Calculated properties

[DFT-PBEsol] single F adatom on the Zr(0001) surface: adatom–Zr bond length (shortest) at the most stable site = 2.23 Å, vertical distance above the outermost atom of the clean surface, at the minimum-energy site = 1.25 Å, absolute Hirshfeld spin moment of the adatom at its most stable site = 0.00 μB, energy of the hcp hollow relative to the fcc hollow = 0.135 eV